DFT-r2SCAN gives La₂OC₂N₄ (C2/c, #15) a 46 component of the elastic stiffness tensor in Voigt notation of 6.8 GPa.

DFT-r2SCAN gives Ir₂Ba₃H₁₂ (P-3m1, #164) a 11 component of the elastic stiffness tensor in Voigt notation of 64.2 GPa, a 12 component of the elastic stiffness tensor in Voigt notation of 29.3 GPa, a 13 component of the elastic stiffness tensor in Voigt notation of 23.2 GPa, a 33 component of the elastic stiffness tensor in Voigt notation of 54.1 GPa, a 44 component of the elastic stiffness tensor in Voigt notation of 16.9 GPa and a 14 component of the elastic stiffness tensor in Voigt notation of -5.7 GPa.

DFT-r2SCAN predicts that Ir₂WTi₃ (Cmmm, #65) has a 11 component of the elastic stiffness tensor in Voigt notation of 363 GPa, a 12 component of the elastic stiffness tensor in Voigt notation of 172 GPa, a 13 component of the elastic stiffness tensor in Voigt notation of 173 GPa, a 22 component of the elastic stiffness tensor in Voigt notation of 374 GPa, a 23 component of the elastic stiffness tensor in Voigt notation of 167 GPa and a 33 component of the elastic stiffness tensor in Voigt notation of 344 GPa.

DFT-r2SCAN gives Y3Ni2Ge4 (C2/m) a 46 component of the elastic stiffness tensor in Voigt notation of 3.6 GPa.

r2SCAN+rVV10 predicts that C₄H₁₇B₁₁ (P2₁/m, #11) has a 44 component of the elastic stiffness tensor in Voigt notation of 6.2 GPa, a 55 component of the elastic stiffness tensor in Voigt notation of 6.4 GPa, a 66 component of the elastic stiffness tensor in Voigt notation of 4.0 GPa, a 15 component of the elastic stiffness tensor in Voigt notation of 0.1 GPa, a 25 component of the elastic stiffness tensor in Voigt notation of -1.1 GPa and a 35 component of the elastic stiffness tensor in Voigt notation of 0.5 GPa.

DFT-r2SCAN gives Y3CoAg (P-1) a 11 component of the elastic stiffness tensor in Voigt notation of 71.6 GPa, a 12 component of the elastic stiffness tensor in Voigt notation of 50.7 GPa, a 13 component of the elastic stiffness tensor in Voigt notation of 37.6 GPa, a 22 component of the elastic stiffness tensor in Voigt notation of 69.0 GPa, a 23 component of the elastic stiffness tensor in Voigt notation of 43.2 GPa and a 33 component of the elastic stiffness tensor in Voigt notation of 90.8 GPa.

r2SCAN+rVV10 predicts that VSbTe₄ (C2/m, #12) has a 44 component of the elastic stiffness tensor in Voigt notation of 27.6 GPa, a 55 component of the elastic stiffness tensor in Voigt notation of 13.7 GPa, a 66 component of the elastic stiffness tensor in Voigt notation of 4.9 GPa, a 15 component of the elastic stiffness tensor in Voigt notation of -4.2 GPa, a 25 component of the elastic stiffness tensor in Voigt notation of -2.5 GPa and a 35 component of the elastic stiffness tensor in Voigt notation of -7.0 GPa.

DFT-r2SCAN predicts that Ti₂GeSi₃ (Pmmn, #59) has a 44 component of the elastic stiffness tensor in Voigt notation of 119 GPa, a 55 component of the elastic stiffness tensor in Voigt notation of 105 GPa and a 66 component of the elastic stiffness tensor in Voigt notation of 132 GPa.

DFT-r2SCAN predicts that Sc5TiZn6 (Cmmm) has a 11 component of the elastic stiffness tensor in Voigt notation of 167 GPa, a 12 component of the elastic stiffness tensor in Voigt notation of 19.2 GPa, a 13 component of the elastic stiffness tensor in Voigt notation of 68.7 GPa, a 22 component of the elastic stiffness tensor in Voigt notation of 168 GPa, a 23 component of the elastic stiffness tensor in Voigt notation of 69.5 GPa and a 33 component of the elastic stiffness tensor in Voigt notation of 116 GPa.

r2SCAN+rVV10 gives NbSe₂ (P6₃/mmc, #194) a 11 component of the elastic stiffness tensor in Voigt notation of 143 GPa, a 12 component of the elastic stiffness tensor in Voigt notation of 41.5 GPa, a 13 component of the elastic stiffness tensor in Voigt notation of 13.4 GPa, a 33 component of the elastic stiffness tensor in Voigt notation of 45.9 GPa and a 44 component of the elastic stiffness tensor in Voigt notation of 15.4 GPa.

DFT-r2SCAN predicts that Sn₃PdIrRhLa₃ (P-6, #174) has a 11 component of the elastic stiffness tensor in Voigt notation of 143 GPa, a 12 component of the elastic stiffness tensor in Voigt notation of 64.3 GPa, a 13 component of the elastic stiffness tensor in Voigt notation of 79.3 GPa, a 33 component of the elastic stiffness tensor in Voigt notation of 162 GPa and a 44 component of the elastic stiffness tensor in Voigt notation of 46.5 GPa.

DFT-r2SCAN gives SnCo₃Sc₂ (P6₃/mmc, #194) a 11 component of the elastic stiffness tensor in Voigt notation of 220 GPa, a 12 component of the elastic stiffness tensor in Voigt notation of 70.6 GPa, a 13 component of the elastic stiffness tensor in Voigt notation of 78.8 GPa, a 33 component of the elastic stiffness tensor in Voigt notation of 177 GPa and a 44 component of the elastic stiffness tensor in Voigt notation of 36.2 GPa.